Calculated properties

m-HfO2, Al-Ba pair (Al_{Hf}–Ba_{Hf})
functional: DFT-HSE06
remark: the host may rearrange around Al_Hf–Ba_Hf(0); the host may rearrange around Ba_Hf(0)
association energy for neutral pair from neutral constituents (positive if bound): 2.05 eV